Calculations on P migration by the interstitial mechanism in Ni2Si (Pnma) (at rest P takes a site of Si and pushes that atom out) with DFT-r2SCAN (remark: not checked against measurements; the lowest interstitial has a host atom off its site, which may take a high barrier to reach; in the undisturbed crystal it would dissolve less, bind to vacancies more strongly and perhaps move faster; the small cell strains the saddle, raising its energy; reaching this path from the most stable site may cost more) yield an E_m along [010] (no ZPE) of 0.85 eV and an E_m along [010] (with ZPE) of 0.83 eV.

With PBEsol on rescaled r²SCAN geometries, we obtain for interstitial bromine (Br(i)) diffusion in TiSi (titanium monosilicide) (Pnma, no. 62) (at the energy minimum Br displaces one Si atom and sits on its lattice site) (remark: not checked against measurements; the lowest interstitial has a host atom off its site, which may take a high barrier to reach; in the undisturbed crystal it would dissolve less, bind to vacancies more strongly and perhaps move faster; the small cell strains the interstitial, raising its energy; the small cell strains the saddle, raising its energy; reaching this path from the most stable site may cost more) an E_m along [010] (no ZPE) of 1.43 eV and an activation energy for migration parallel to [010] including r2SCAN zero-point energy of 1.42 eV.